formula, symmetry, system, functional, remark, lowest zone-centre optic mode frequency (negative when imaginary) [cm^-1]
tetragonal Zn₂KRbF₆, P4/mmm, -, SevenNet-l3i5 (machine-learned potential), -, 88.64
C40 CrSi₂, -, -, LDA, -, 208.9
kotulskite (PdTe), -, -, PBEsol, -, 75.74
monoclinic Ni₃PtGeSi₃, Pm, -, MACE-MPA-0 (machine-learned potential), -, 87.57
cinnabar-type HgTe, -, -, PW91, -, 32.91
AlN, Fm-3m, -1% biaxial strain in the (001) plane, PET-MAD-S 1.6+D3(BJ) (machine-learned potential), -, 429.0
orthorhombic ordered W₀.₅Mo₀.₅, Cmmm, -1% biaxial strain parallel to (010), PBE, -, 147.4
cubic CeO, Fm3̄m, -0.5% biaxial strain parallel to (111), PBEsol, -, 379.4
orthorhombic Al₂LiNaO₄, C222₁, -, PBEsol, -, 87.08
tetragonal InSc₂YN₄, P4mm, -, PBEsol, -, 107.7
Ce4MnFe3Si4, P-4m2, -, PET-OMat-S (machine-learned potential), -, 21.64
hexagonal ordered Ge₀.₇₅Si₀.₂₅, P6̄m2, +2% axial strain in the [0001] direction, PET-OMAD-S (machine-learned potential), -, 52.06
cubic ZrN, -, "(110) in-plane biaxial strain of +4.5%, no out-of-plane cell relaxation", vdW-DF, -, 344.5
trigonal SnPb₂S₃, P3̄m1, -, PBEsol, -, 45.75
SnTa3CGe3, Cm, -, SevenNet-0 (machine-learned potential), doubtful: it relaxed to a cell whose proportions differ from the given one's by over 8%, 16.62
orthorhombic ordered Cd₀.₅Zn₀.₅O, Pmc2₁, +1.5% biaxial strain parallel to (010), PBE+D3(BJ), -, 53.97